Calculated properties

Calculations on ZnSnO2 in C2/m with r2SCAN meta-GGA yield a ΔHf of -1.39 eV/atom.
Calculations on Mg₆GaO₈ in #225 with r2SCAN meta-GGA yield a ΔHf of -2.65 eV/atom.
With r2SCAN meta-GGA, we obtain for scheelite-type LiYMo₂O₈ in #82 a ΔHf of -2.61 eV/atom.
Calculations on SrRh₂Al₁₀ in #63 with r2SCAN meta-GGA yield a ΔHf of -0.55 eV/atom.
Calculations on KCuScTe₃ in #63 with r2SCAN meta-GGA yield a ΔHf of -1.00 eV/atom.
Calculations on Ca₃Al₂O₆ in #146 with HSE06 hybrid DFT yield a ΔHf of -3.06 eV/atom. In the lab, Ca3Al2O6 (Pa-3) shows a formation enthalpy of -3561 kJ/mol (298 K).
Calculations on Hf₃Ge in #86 with r2SCAN meta-GGA yield a ΔHf of -0.52 eV/atom.
Calculations on Ca₃GeN₃ in #148 with r2SCAN meta-GGA yield a ΔHf of -0.99 eV/atom.
Calculations on GdAuTe₂ in #113 with r2SCAN meta-GGA yield a ΔHf of -1.00 eV/atom.
With r2SCAN meta-GGA, we obtain for Y₃Se₂S₂ in #12 a ΔHf of -2.28 eV/atom.
Calculations on Pr₄O₄(PO₄)Cl in #31 with r2SCAN+rVV10 yield a ΔHf of -3.45 eV/atom.
Calculations on Cs₂Sb₄S₇ in #15 with r2SCAN+rVV10 yield a ΔHf of -0.68 eV/atom.
With r2SCAN meta-GGA, we obtain for HfMoAl in Amm2 a ΔHf of -0.35 eV/atom.
With r2SCAN+rVV10, we obtain for Sr₃ScRhO₆ in #167 a ΔHf of -2.92 eV/atom.
Calculations on WMoC2 in Pmm2 with r2SCAN meta-GGA yield a ΔHf of -0.17 eV/atom.
Calculations on ordered Ga₀.₅Al₀.₅Sb in #115 with HSEsol yield a ΔHf of -0.24 eV/atom.